With r2SCAN+rVV10//rev-vdW-DF2, we obtain for the reaction CH3CH2C* → CH3CHC* + H* on Ru(10-15) (remark: not checked against measurements) a reaction energy (each species adsorbed separately) of -0.55 eV.